Computed values

iridium interfacial diffusion at the coincidence-lattice interface of Rh(111) against Al-terminated Al$_{2}$O$_{3}$(0001) in its α phase (surface cell ratio 3:1, misorientation 30°, ε1 = -2.2% and ε2 = -2.2% in Al$_{2}$O$_{3}$) was studied in RPBE (remark: the same calculation in r2SCAN missed its lab check; an idealized interface; the cell's two interfaces act on each other across the thin layer), where its E$_{m}$(Ir_Rh–V_Rh) along [$\bar{1}$01] equals 2.12 eV and its E$_{m}$(Ir_Rh–V_Rh) along [1$\bar{2}$1] equals 2.12 eV.
Within ωB97X-D3(BJ), the exit-channel complex of the gas-phase Ga(CH$_{3}$)F$_{2}$ + Al(CH$_{3}$)$_{3}$ → Ga(CH$_{3}$)$_{2}$F + Al(CH$_{3}$)$_{2}$F ligand exchange (multiplicity = 1) is found to have a S − ΣS(free reactants) at 298 K, 1 bar of -184.8 J/(mol K), a d(F–Al) of the additional bond between the reactants of 1.81 Å, a Mayer bond order of the additional F–Al bond between the two reactants of 0.62 and a Hirshfeld charge of the first reactant fragment of 0.01 e.
Within r2SCAN on HSE06 geometries, Ni on Y's site in cubic Y2O3 (Ia-3) (charge -2, spin 1/2, on the Y site with 6 O at a mean 2.28 Å, about C1 symmetry, nucleus: O with 1 Ni at 2.01 Å and 3 Y at 2.21 to 2.31 Å, 2.01 Å from the atom with the most spin) is found to have a nuclear quadrupole coupling constant of ¹⁷O of -2.96 MHz and a Voronoi spin population of the atom of 0.012 electrons.
Within RPBE at r2SCAN's lattice, the (B$_\text{Si}$ + N$_\text{O}$) complex in sinoite (disilicon dinitride oxide) (charge +2, C1 symmetry, local vibrational mode: the highest of 2, shared by the defect's B and N) (remark: its lab check passed, but had no case like this; the ground state's spin is unsure) is found to have a harmonic vibrational wavenumber of 1438 cm⁻¹.
Within HISS, an O vacancy with added N near the interface of amorphous La2O3 on amorphous HfO2 (0.5 Å into the amorphous HfO2 from interface 1) (remark: one site in one model; a lower structure may be missing; not checked against measurements) is found to have an energy required to remove the N atom to a free atom, with the Fermi level at midgap of amorphous La$_{2}$O$_{3}$ of 3.64 eV.
The (Y$_\text{Al}$ + Vac$_\text{Al}$) complex in wurtzite aluminium nitride (P6$_{3}$mc, #186) (charge 0, spin 3/2, about Cs symmetry, nucleus: N with 3 Al at 1.87 to 1.90 Å and 1 Y at 2.61 Å, 3.46 Å from the atom with the most spin) was studied in r2SCAN on HSE06 geometries (remark: in a test radical the isotropic part was over 25% off the all-electron value), where its ¹⁴N Fermi contact hyperfine constant equals 7.80 MHz and its ¹⁴N anisotropic hyperfine constant b (A∥ = a + 2b) equals 3.91 MHz.
Within RPBE on r2SCAN geometries, vacancy-assisted Zr migration in Ti$_{3}$SiC$_{2}$ (titanium carbosilicide) (P6$_{3}$/mmc, #194) (on the Si sublattice, in a pair with one Si vacancy) (remark: the same calculation in r2SCAN missed its lab check; diffusion in real samples may be far faster) is found to have a diffusion activation energy at the equilibrium vacancy concentration, bulk Si reference of 3.00 eV.
The (Fe$_\text{Ga}$ + Li$_\text{Ga}$) complex in wurtzite gallium mononitride (defect charge 0, electron spin 5/2, point symmetry ~C1) was studied in hybrid DFT (HSE06) (remark: the ground state is unsure; may be spin-contaminated), where its integrated spin density summed over all Fe sites equals 3.84 electrons, its integrated spin density summed over all Ga sites equals 0.11 electrons, its integrated spin density summed over all Li sites equals 0.01 electrons and its integrated spin density summed over all N sites equals 1.04 electrons.
Within DD-PBE0 on r2SCAN geometries, an extra Ir atom in amorphous Na2Si2O5 (charge 0, mean over cells' lowest sites) (remark: not checked against measurements; a learned potential made the glass) is found to have an E$_{sol}$ (ref. free Ir atom) of -2.24 eV.
Tm-doped polar orthorhombic HfO$_{2}$ (Pca2₁) with Tm on 6.25% of cation sites and charge-compensating vacancies on 1.56% of O sites (0 GPa, Hf$_{30}$Tm$_{2}$O$_{63}$ quasirandom supercell, single configuration) was studied in DFT (r2SCAN) (remark: not checked against measurements), where its unit-cell dimension a equals 5.257 Å, its unit-cell edge b equals 5.044 Å and its cell length c equals 5.085 Å.
A Ti$_\text{Ga}$ center in monoclinic gallia (charge 0, spin 1/2, on the Ga site with 6 O at a mean 2.00 Å, about Cs symmetry, nucleus: Ga with 6 O at 1.93 to 2.07 Å, 3.07 Å from the atom with the most spin, mean of 2 alike) was studied in PBEsol on HSE06 geometries, where its Voronoi spin population of the atom equals 0.015 electrons.
A Ta$_\text{i}$ center in zinc-blende gallium monoarsenide (net magnetization 2 μB (q = +1), 1 μB (q = 0)) was studied in HISS (remark: such values missed their lab check), where its vertical optical ionization energy, electron to the conduction band, initial charge state 0 equals 0.39 eV and its vertical optical emission energy, defect to valence band, charge 0 before capture equals 1.32 eV.
a single Mn adatom on monolayer 1T-SnS2 (including any reaction with the surface) was studied in rev-vdW-DF2 (remark: the same calculation in r2SCAN+rVV10 missed its lab check; it reacts with the surface, and a lower structure may well be missing), where its binding energy relative to the free atom (positive = bound) equals 3.54 eV.
antipolar orthorhombic (Pbca) Hf0.5Zr0.5O2 (clamped to the polar phase's (101) plane at -3% biaxial strain, in its own lowest orientation, one quasi-random Hf16Zr16O64 cell) was studied in HSE06 on r2SCAN+rVV10 geometries (remark: not checked against measurements), where its calculated band gap equals 5.7 eV.
Within ωB97X-D3(BJ), the gas-phase reaction Hf(CH3O)(MeCp)2(CH3) + Si(O)(OSiH3)2 → Hf(OSi(OCH3)(OSiH3)2)(MeCp)2(CH3) (second reactant: a molecular model of a silanone, which is an Si=O; surface modeled: silica) is found to have a Hf···O distance for the cleaved bond in the product of 4.16 Å, a Mayer bond order between the formerly bonded Hf and O atoms in the product of 0.00, a Hf-O distance in the product (new bond) of 1.99 Å, a Mayer bond order of the product's new hafnium–oxygen bond of 0.85, a Si-O distance in the product (new bond) of 1.63 Å and a Mayer bond order of the product's new silicon–oxygen bond of 1.21.
Within DFT-PBEsol, Sb diffusion along the (10-12)[1-210] symmetric tilt grain boundary in hcp Ru (remark: the same calculation in r2SCAN missed its lab check) is found to have a substitutional Sb energy relative to the most stable Sb site there of 0.00 eV and an energy difference between the substitutional Sb–vacancy pair on Ru sites and the most stable state of Sb there of 1.01 eV.
Within HSE06 on r2SCAN+rVV10 geometries, perovskite SrTiO3 with 4 Ba for Sr and 4 Hf for Ti in 8 formula units (one quasi-random cell, stress-free, space group Cc) (remark: not checked against measurements) is found to have a calculated band gap of 4.2 eV.
The (La$_\text{Zr}$ + W$_\text{Hf}$) complex in ordered Hf$_{0.5}$Zr$_{0.5}$O$_{2}$ (Pc, #7) (polar orthorhombic phase, Hf and Zr in alternate (001) planes, charge 0, spin 1/2, about C1 symmetry, nucleus: Zr with 7 O at 2.03 to 2.26 Å, 3.46 Å from the atom with the most spin) was studied in hybrid DFT (HSE06) (remark: not checked against measurements), where its ⁹¹Zr quadrupole coupling constant C$_{Q}$ equals 24.4 MHz and its electric field gradient asymmetry parameter equals 0.26.
the aqueous conversion of [Co(C2H8N2)3]²⁺ (octahedral, quartet, ligand bound by 6 amine N) to [Co(C2H8N2)3(H2O)]²⁺ (octahedral, quartet, ligand bound by 5 amine N) (balanced by liquid water; ligand, in any protonation state: ethylenediamine) was studied in PBE0-D3(BJ)/SMD//B3LYP-D4 with no outer waters (remark: not checked against measurements), where its standard Gibbs energy difference (products − reactants) at 25 °C equals 29.4 kJ/mol.
the reaction SiH3Cl* → SiH3* + Cl* on Ru/Si-terminated CsCl-type RuSi(110) precovered with 7.2 Cl per nm² (0.97 nm² cell) was studied in RPBE//rev-vdW-DF2 (remark: not checked against measurements; the layer rearranges into a higher form than its reference, and a lower one may exist), where its reaction energy relative to isolated adsorbed species, without coadsorbate interactions equals 0.44 eV.
the reaction HCOOH* → CHOH* + O* on Ir(111) precovered with 1.2 (EtCp) per nm² (1.61 nm² cell) was studied in RPBE//rev-vdW-DF2 (remark: not checked against measurements), where its reaction energy relative to isolated adsorbed species, without coadsorbate interactions equals 0.27 eV.
Within ωB97X-D3(BJ), the exit-channel complex of the gas-phase Ta(CH$_{3}$)$_{3}$I$_{2}$ + Al(CH$_{3}$)$_{3}$ → Ta(CH$_{3}$)$_{4}$I + Al(CH$_{3}$)$_{2}$I ligand exchange (multiplicity = 1) is found to have a d(Ta–I) for the bond broken by the reaction of 2.92 Å, a Mayer bond order (MBO) of the Ta–I bond cleaved during the reaction of 0.61, a d(Al–C) for the bond broken by the reaction of 5.28 Å, a Mayer bond order (MBO) of the Al–C bond cleaved during the reaction of 0.00, a Ta–C distance (bond formed in the reaction) of 2.16 Å and a Ta–C Mayer BO (bond made in the reaction) of 1.09.
Within PBEsol on HSE06 geometries, an Ir$_\text{Si}$ center in 4H-carborundum (P6$_{3}$mc, #186) (4H polytype, charge 0, spin 1/2, on the hexagonal site of Si, about Cs symmetry, nucleus: C with 3 Si at 1.84 to 1.86 Å and 1 Ir at 2.05 Å, 2.05 Å from the atom with the most spin) is found to have a ¹³C Fermi contact term a of 18.5 MHz, a ¹³C anisotropic hyperfine parameter b (A∥ = a + 2b) of 10.5 MHz and a Voronoi spin population of the atom of 0.121 electrons.
a normal Si-O bond at the orthorhombic Hf$_{0.5}$Zr$_{0.5}$O$_{2}$(100)/amorphous SiO$_{2}$ interface (0.6 Å into the amorphous SiO2 from interface 1, total charge 0, reaction: among the atoms of Si-O + NH3, a step that breaks Hf-O, Hf-O and N-H and forms Hf-O and O-H) was studied in DFT (r2SCAN) (remark: one path at one site in one model; not checked against measurements), where its energy of the initial state with respect to the neutral site plus free NH$_{3}$ equals -1.56 eV and its final-state energy on the reaction path, measured from the unreacted neutral site and isolated NH$_{3}$ equals 0.92 eV.
Within hybrid DFT (HSE06), the (Pt$_\text{Si}$ + Se$_\text{Si}$) complex in diamond cubic elemental silicon (Fd$\bar{3}$m, #227) (minimum-energy configuration at every charge state) is found to have a charge-state transition level (+2/+1) referenced to the VBM of 0.30 eV, a dε(+2/+1)/dP, referenced to the VBM of -1 meV/GPa and a ∂(E$_{CBM}$ − ε(+2/+1))/∂P of -17 meV/GPa.
An N atom (in C9H17N2Zr; bonded to 2 C and Zr) of the adsorbed product of the step O-H* + ZrCp(NMe2)3 → O-Zr(C5H5)(NMe2)2* + HNMe2 on amorphous HfO2 with 6.7 OH per nm² (coverage 0.84 per nm²) was studied in r2SCAN ΔSCF on r2SCAN+rVV10 geometries (remark: its lab check passed, but had no case like this; one small patch, and a learned potential made the glass; the product may have lower forms), where its N 1s core-level binding energy (CLBE, from the surface's pre-adsorption vacuum level, aligned to one measured peak) equals 401.83 eV.
An N atom (bonded to 5 Ta at 2.07 to 2.70 Å; 3.2 Å from the defect's centre; in the electrode's outer plane) at C on O's site (2.2 Å into the monoclinic HfO2(001) from the electrode's outer plane) in a stack of (001)-oriented monoclinic HfO$_{2}$ between (001)-oriented TaN electrodes was studied in r2SCAN ΔSCF (remark: atoms' shifts narrowly missed their lab check; one small model of the interface; the stack has a lower, rebuilt form), where its E$_{B}$(N 1s, with defect) − E$_{B}$(N 1s, same atom without defect) equals -0.45 eV.
Within ωB97X-D3(BJ), the gas-phase protolysis TiCp(OH)Cl2 + H2O → TiCp(OH)2Cl + HCl is found to have an entropy of activation at 298 K and 1 bar (singlet pathway, from separated reactants) of -168.3 J/(mol K) and a ΔZPE‡ (singlet, relative to separated reactants) of 3.7 kJ/mol.
A N$_\text{O}$ center in zircon (ZrSiO$_{4}$) (net magnetization 0 μB (q = +1), 1 μB (q = 0)) was studied in DFT (r2SCAN) (remark: one charge is never the lowest (negative U); the same atoms are lower as another defect; the spin is unsure; this method missed its lab check), where its charge-state transition level (+1/0) referenced to the VBM equals 0.43 eV and its charge-state transition level (+1/0) under the CBM equals 4.81 eV.
Within DFT (r2SCAN), Er-doped polar orthorhombic ZrO$_{2}$ (Pca2₁) with Er on 6.25% of cation sites and charge-compensating vacancies on 1.56% of O sites (+2% biaxial strain relative to the polar phase's (001) plane, lowest-energy orientation for this phase, one Zr$_{30}$Er$_{2}$O$_{63}$ SQS cell) (remark: not checked against measurements) is found to have a total energy relative to the ferroelectric orthorhombic (Pca2_1) film of -13.8 meV per formula unit.
Within B3LYP-D4/C-PCM, the second transition state for Si–Ge bond cleavage by aqueous F⁻ in the SiGe cluster model Si(GeH$_{3}$)(OH)$_{2}$-GeH$_{3}$ (4 further explicit waters, etchant at 1 mol/L, associative path; at this point: Si-Ge breaks) is found to have a Si(central)–Ge(leaving) bond length of 3.037 Å and an imaginary frequency (absolute value) of 108 cm⁻¹.
The etch reaction ZnF2(s) + en(g) → ZnF2(en)(g) (en = ethylenediamine) of ZnF$_{2}$ (bulk) (P42/mnm) was studied in r2SCAN+rVV10, where its total reaction energy per atom removed equals 1.13 eV.